Computed values

| compound | space group | functional | mass of Fe taken up in step 1 relative to initial sample mass [%] |
|---|---|---|---|
| CaU₂N₄ | R-3m, no. 166 | a search for the first reaction (r2SCAN), in part estimated by learned potentials | 12.2 |